Simulation summary

HfCuSn in F-43m | DFT-r2SCAN | formation energy: -0.21 eV/atom
Pb₄Sn₂SeTe₅ in P3m1 | MACE-MPA-0 (machine-learned potential) | shear modulus (Hill average): 18.83 GPa | Young's modulus (Hill average): 48.16 GPa | elastic constant C11: 61.97 GPa | elastic constant C12: 21.24 GPa | elastic constant C13: 27.47 GPa | elastic constant C33: 50.47 GPa